r2SCAN+rVV10 gives the (11-20) surface plane of hexagonal KNbTe2 (P6_3/mmc) a surface energy of 0.5 J/m2.
r2SCAN+rVV10 predicts that the (100) surface plane of orthorhombic Cs2SnWN4 (Imm2) has a surface energy of 0.3 J/m2.
DFT (r2SCAN) gives the (20-3) surface of Ca3Pt2 (C2/m) a surface energy of 0.6 J/m2.
DFT (r2SCAN) predicts that the (110) surface of Zr3Al (Pm-3m) has a surface energy of 2.0 J/m2.
DFT (r2SCAN) gives the (111) surface of brannerite-type ZnV2O6 (C2/m) a surface energy of 0.7 J/m2.
DFT (r2SCAN) gives the (001) surface plane of tetragonal Nb6Si7As5 (P4mm) a surface energy of 0.9 J/m2.
DFT (r2SCAN) predicts that the (010) surface of V3Mo2Re4N8 (Pmn21) has a surface energy of 2.2 J/m2.
DFT (r2SCAN) gives the (112) surface plane of orthorhombic HfMoSi (Pnma) a surface energy of 2.5 J/m2.
DFT (r2SCAN) gives the (150) surface of LaAl3 (Cmcm) a surface energy of 1.0 J/m2.
DFT (r2SCAN) gives the (0001) surface plane of trigonal Zr32O9N27 (P3m1) a surface energy of 0.0 J/m2.
DFT (r2SCAN) predicts that the (100) surface plane of tetragonal Ba9Sn4O17 (I-4) has a surface energy of 0.9 J/m2.
DFT (r2SCAN) predicts that the (112) surface plane of tetragonal EuNi2As2 (P4/nmm) has a surface energy of 0.9 J/m2.
DFT (r2SCAN) predicts that the (0001) surface plane of rhombohedral LaLuO3 (lanthanum lutetium oxide) (R-3) has a surface energy of 0.9 J/m2.
r2SCAN+rVV10 gives the (010) surface plane of monoclinic Nb3W2Si3C (C2/m) a surface energy of 2.6 J/m2.
r2SCAN+U+rVV10 gives the (001) surface plane of tetragonal TiO(SeO4) (P4/n) a surface energy of 0.6 J/m2.
r2SCAN+rVV10 predicts that the (1-20) surface plane of triclinic Rb22Zn5As10O (P-1) (remark: perhaps lowered by a distortion) has a surface energy of 0.3 J/m2.